1. NbMo (space group Amm2): r2SCAN+rVV10+SOC density of states within about 0.2 eV of the Fermi level 0.630 states/eV per atom
2. SiS2F5 (space group C2/m), fixed SiSe2F5 cell: rVV10 density of states within about 0.2 eV of the Fermi level 0.195 states/eV per atom